{"compound": "HCOOH(ads) → COOH(ads) + H(ads) on Ru(10-15) with 1.2 nm⁻² of preadsorbed 2,3-dimethylbutadiene", "system": "1.69 nm² cell, dmbd: 2,3-dimethylbutadiene", "method": "rev-vdW-DF2", "remark": "this method missed its lab check on clean surfaces' barriers; an adsorbed state may be short-lived", "activation barrier from the adsorbed reactant [eV]": 0.48}
{"compound": "*CHCHCHCHCH → *CHCHCHCHC + *H on the Al/Ru-terminated RuAl(110) facet", "method": "RPBE//rev-vdW-DF2", "remark": "the top lies below the separated reactants or products", "activation barrier from the adsorbed reactant [eV]": -0.10}
{"compound": "reaction Zr(CH3O)(MeCp)2(CH3)* → Zr(cyclo[C(CH2)CHCHCHCH])(CH3O)(MeCp)(CH3)* + H* on Al-terminated D023-ZrAl3(110)", "method": "rev-vdW-DF2", "remark": "this method missed its lab check", "activation barrier from the adsorbed reactant [eV]": 1.58, "energy of the transition state relative to the gas-phase reactant [eV]": 0.27}
{"compound": "CH3CH(CH3)OH* → CH3CH(CH2)OH* + H* on Ir(111) at an hfac precoverage of 1.9 nm⁻²", "system": "1.61 nm² cell, hfac: hexafluoroacetylacetonate", "method": "r2SCAN+rVV10//rev-vdW-DF2", "remark": "the same calculation in rev-vdW-DF2 missed its lab check on clean surfaces' barriers", "activation barrier from the adsorbed reactant [eV]": 0.59}
{"compound": "CHOH(ads) → HCO(ads) + H(ads) on Al/Cu-terminated θ-CuAl2(101)", "method": "optB88-vdW//rev-vdW-DF2", "remark": "the same calculation in rev-vdW-DF2 missed its lab check", "activation barrier from the adsorbed reactant [eV]": 0.65}
{"compound": "Rh(hfac)(CO)2* → Rh(hfac)(CO)* + CO* on Rh(211) with 10.1 H atoms nm⁻² preadsorbed", "system": "1.78 nm² cell, hfac: hexafluoroacetylacetonate", "method": "rev-vdW-DF2", "remark": "this method missed its lab check on clean surfaces' barriers", "activation barrier from the adsorbed reactant [eV]": 0.06, "energy of the transition state relative to the gas-phase reactant [eV]": -2.89}
{"compound": "reaction Al(hfac)Cl2* → AlCl2* + hfac* on Al/Cu-terminated η2-CuAl(001) (axes b < c < a)", "system": "hfac: hexafluoroacetylacetonate", "method": "r2SCAN+rVV10//rev-vdW-DF2", "remark": "the same calculation in rev-vdW-DF2 missed its lab check", "activation barrier from the adsorbed reactant [eV]": 1.67, "energy of the transition state relative to the gas-phase reactant [eV]": -1.69}
{"compound": "the reaction Ni(CH2CHCH)* → Ni* + CH2CHCH* on Ni-terminated δ-Ni2Si(100) (axes b < a < c) precovered with 8.6 SiCl per nm²", "system": "1.05 nm² cell", "method": "optB88-vdW//rev-vdW-DF2", "remark": "the same calculation in rev-vdW-DF2 missed its lab check on clean surfaces' barriers; the layer rearranges into a higher form than its reference, and a lower one may exist; the layer has a lower arrangement that the search missed; the barrier may be far too high, as the path may not begin at the reactant's lowest pose; the saddle has no imaginary mode on a rigid slab", "activation barrier from the adsorbed reactant [eV]": 2.49}
{"compound": "the reaction CH3OH* → CH2OH* + H* on Mo(321) precovered with 3.0 (CH3)3CN per nm²", "system": "1.67 nm² cell", "method": "rev-vdW-DF2", "remark": "this method missed its lab check on clean surfaces' barriers; the layer has a lower arrangement that the search missed; the layer rearranges into a higher form than its reference, and a lower one may exist; the search may have missed a lower arrangement of the layer", "activation barrier from the adsorbed reactant [eV]": 0.85, "reverse activation barrier from the separately adsorbed products [eV]": 1.64}
{"compound": "scission of surface-bound Hf(NH3)F4 into surface-bound HfF4 and NH3 on the Hf/N termination of HfN(100)", "method": "optB88-vdW//rev-vdW-DF2", "remark": "the same calculation in rev-vdW-DF2 missed its lab check", "activation barrier from the adsorbed reactant [eV]": 1.02}
{"compound": "reaction SiCl4* → SiCl3* + Cl* on Si-terminated tetragonal MoSi2(112) precovered with 2.4 (CH3)3CN per nm²", "system": "cell cross-section 1.65 nm^2", "method": "r2SCAN+rVV10//rev-vdW-DF2", "remark": "the same calculation in rev-vdW-DF2 missed its lab check on clean surfaces' barriers; the barrier may be too high, as the path starts above the reactants' lowest state; the surface itself rearranges; the layer rearranges into a higher form than its reference, and a lower one may exist; the barrier may be too low, as DFT didn't follow the whole path", "activation barrier from the adsorbed reactant [eV]": 1.88, "energy of the transition state relative to the gas-phase reactant [eV]": 1.46}
{"compound": "elementary step CH2CHCC* + * → CHCHCC* + H* on Ni2Al3(10-11) with Al termination", "method": "rev-vdW-DF2", "remark": "this method missed its lab check", "activation barrier from the adsorbed reactant [eV]": 1.36}